Computed values

Cs2La2SnPbF12 (space group P3) by HSE (remark: doubtful: it includes the strain energy of another functional's geometry) -> energy of mixing from CsLaPbF6 and CsLaSnF6 in the P321 structure 0.423 meV/atom